[hybrid DFT (HSE06)] CuAgPt₂Sc₄ in R3̄m, No. 166, neutral scandium on the platinum site, 32-atom supercell, elemental reference states (remark: doubtful: it includes the strain energy of another functional's geometry): ΔEf = 4.01 eV
[hybrid DFT (HSE06)] Ni₂PdIrSi₂ in P4mm, No. 99, substitutional bismuth on the silicon site (next to 1 Ir, 4 Ni and 4 Pd), substituted fraction x = 1/8: electronic density of states near the Fermi level (within about 0.4 eV) = 0.229 states/eV per atom
[vdW-DF] WNb₃S₈ in Cm, No. 8, neutral boron interstitial, supercell size: 36 atoms: electronic density of states near the Fermi level (within about 0.4 eV) = 0.394 states/eV per atom
[r2SCAN-L] alpha-cristobalite GeO2 in P41212, Cd substituting for Ge, 12.5% Cd: theoretical largest energy gap near the Fermi level = 2.786 eV, theoretical highest occupied to lowest unoccupied eigenvalue gap = 0.136 eV; vs experiment: undoped GeO2 (rutile, P42/mnm): band gap 4.6 eV
[DFT (PBEsol)] SnGa₂ZnSr in Imm2, No. 44: bulk elastic modulus = 54 GPa
[r2SCAN+SOC] hexagonal SnTi₃, (101̄1) surface plane, t_film = 3.4 Å: workfunction = 3.77 eV
[vdW-DF3-opt2] BiAu₂Ba₅ in Fmmm, No. 69, substitutional rubidium on the barium site (14-fold site), substituted fraction x = 1/20 (remark: doubtful: it includes the strain energy of another functional's geometry): substitution energy = 0.50 eV
[r2SCAN+SOC] Ta₃B₂ in P4/mbm, No. 127: electronic density of states near the Fermi level (within about 0.4 eV) = 0.274 states/eV per atom
[DFT (PBEsol)] Ni₃Co₄FeB₄ in Amm2, No. 38, substitutional gallium on the nickel site (next to 4 B, 6 Co, 1 Fe and 4 Ni), substituted fraction x = 1/9 (remark: doubtful): unit-cell parameter a = 7.030 Å, b lattice parameter = 4.173 Å, lattice parameter c = 6.981 Å, mean dopant–neighbour distance over the 15 closest atoms = 2.479 Å, ΔV/V (per-atom volumes) = 0.875 %
[BLYP] Zn₄Pd₂Ba₃ in C2/m, No. 12: electronic density of states near the Fermi level (within about 0.4 eV) = 0.597 states/eV per atom
[DFT (r2SCAN)] Ni₄Co₃W in I4/mmm, No. 139: electronic density of states near the Fermi level (within about 0.4 eV) = 0.793 states/eV per atom, spin polarization near EF = -42.57 %, maximum atom-resolved spin moment = 2.078 Bohr magnetons
[DFT (PBEsol)] Al₃Zn₄MgCa₂ in P4̄m2, No. 115, neutral zinc on the aluminum site (5-fold site), supercell size: 30 atoms: electronic density of states near the Fermi level (within about 0.4 eV) = 0.439 states/eV per atom